DFT results

ωB97M-V//ωB97X-D3(BJ) run on gas-phase dissociation ScCl2(OtBu)⁺ → ScCl(OtBu)⁺ + Cl (remark: not checked against measurements) finished: fragmentation energy at 0 K = 1.87 eV